First-principles data

TeO2 in C2 by LDA (remark: doubtful: it includes the strain energy of another functional's geometry) => E_f -1.32 eV atom⁻¹ [measured: TeO2 (P41212): formation enthalpy = -77.69 kcal/mol (298 K)]
Al₄InPAs₄ in Cm by r²SCAN => E_f -0.59 eV atom⁻¹
Sr₂SiO₄ (distrontium silicate) in I4/mmm by WC (remark: doubtful: it includes the strain energy of another functional's geometry) => E_f -2.95 eV atom⁻¹ [measured: Sr2SiO4 (phase not stated): formation enthalpy = -549.99 kcal/mol, or -3.4071 eV/atom (298 K)]
SnZnZr₆ in Pm3̄ by SG4 => E_f -0.29 eV atom⁻¹